Calculated properties

1. Ge3Ti2 [Immm, orthorhombic]: DFT-r2SCAN magnetization M 0.00 μB per atom
2. Fe2(CH4N2S)2(NO)4(S2O3) [P-1, triclinic]: r²SCAN+rVV10 magnetization M 0.00 μB per atom